Computed values

At the r2SCAN+rVV10 level, zinc blende AlN with Zn on 12.5% of the cation sites and compensating vacancies on 4.17% of the N sites (stress-free, one quasi-random Al42Zn6N46 cell) shows a Bader charge of Al (average) of 2.48 e, a Bader charge of Zn (average) of 1.01 e and a Bader charge of N (average) of -2.40 e. At the r2SCAN molecular dynamics level, a recoil event initiated on the silicon sublattice of silicon (Fd$\bar{3}$m, #227) ([0.84 -0.49 -1] recoil in a 144-atom cell at 0 K, 4-fold Si coordination, launched 15° from the vector to a bonded neighbour, initial line of flight passing 0.6 Å from the Si atom 2.3 Å ahead) shows a peak kinetic energy of the most energetic secondary recoil for a primary recoil of 6.91 eV of 3.7 eV, a peak kinetic energy of the most energetic secondary recoil for a primary recoil of 8.29 eV of 4.5 eV, a peak kinetic energy of the most energetic secondary recoil for a primary recoil of 9.95 eV of 5.5 eV, a peak kinetic energy of the most energetic secondary recoil for a primary recoil of 11.9 eV of 6.8 eV, a peak kinetic energy of the most energetic secondary recoil for a primary recoil of 13.1 eV of 7.5 eV and a peak kinetic energy of the most energetic secondary recoil for a primary recoil of 14.3 eV of 8.3 eV.